With r²SCAN, we obtain for InCo₃La₆ in P2₁/m, #11 a 5d-projected electron count per La site in the occupied bands of 2.3, an occupied La 5d band centre relative to EF of -1.59 eV, a 4f-projected electron count per La site in the occupied bands of 0.2, an occupied La 4f band centre relative to EF of -1.29 eV, a 3d-projected electron count per Co site in the occupied bands of 8.0 and an occupied Co 3d band centre relative to EF of -1.50 eV.

With r²SCAN+rVV10, we obtain for La₂NTe in Cccm, #66 a hole effective mass along [001] of 0.55 mₑ and an effective hole mass parallel to a of 0.73 mₑ.

Calculations on TaBaTlS₄ in P2₁/m, #11 with r²SCAN+rVV10 yield a main component Vzz of the EFG tensor at Tl of 2.59 ×10²¹ V/m², an EFG asymmetry parameter η at the Tl site of 0.54, a main component Vzz of the EFG tensor at Ba of 4.88 ×10²¹ V/m², an EFG asymmetry parameter η at the Ba site of 0.92, a modulus of the barium nuclear quadrupole coupling e²Qq/h of 27.8 MHz and a highest NQR transition frequency for Ba of 15.8 MHz.

With r²SCAN, we obtain for TiHfCSe in P6₃mc, #186 an unscreened plasma frequency of 2.78 eV, an RMS Fermi velocity of 4.26 ×10⁵ m/s, a bulk resistivity × electron mean free path of 32.2 ×10⁻¹⁶ Ω m², a smallest intraband plasma frequency of 2.44 eV, a max. plasma freq. of 2.94 eV and a ρλ product along the best axis of 27.9 ×10⁻¹⁶ Ω m².

Calculations on Co₄TiMg in F4̄3m, #216 with r²SCAN yield an unscreened plasma frequency of 4.18 eV, an RMS Fermi velocity of 2.72 ×10⁵ m/s, a bulk resistivity × electron mean free path of 8.62 ×10⁻¹⁶ Ω m² and a degree of transport spin polarisation of 22 %.

Calculations on Fe₂CrAs₆ in P2/m, #10 with r²SCAN yield a volume of 16.0 Å³ per atom.

With r²SCAN, we obtain for Zr₂ON₂ in P1, #1 a CBM effective mass of 0.73 mₑ.

Calculations on NaGeCO₇P in P2₁/m, #11 with r²SCAN yield a volume of 12.1 Å³ per atom.

With r²SCAN+SOC, we obtain for Mg₂Li₃SbO₆ in C2/m, #12 a valence-band spin-splitting energy of 0.00 meV, a valence-band spin-splitting coefficient α of 0.00 eV Å, an energy separation of the spin-split conduction bands of 0.00 meV and a conduction-band spin-splitting constant α of 0.00 eV Å.

Calculations on SnPO₄F in Pnma, #62 with r²SCAN yield a modulus of rigidity of 42.5 GPa, an elastic modulus of 105 GPa, a lateral contraction ratio ν of 0.24, a ρ_calc of 4.31 g/cc, a hydrostatic bulk modulus of 49.3 GPa and a universal anisotropic index of 3.6.

With r²SCAN+rVV10, we obtain for BiLaRb₂Se₄ in P2/m, #10 a theoretical smallest direct band-gap energy Eg,dir of 2.22 eV and a theoretical energy gap including spin-orbit interaction of 1.65 eV.

With r²SCAN, we obtain for CrLa₂C₂ in P4₂/mnm, #136 a volume of 17.0 Å³ per atom.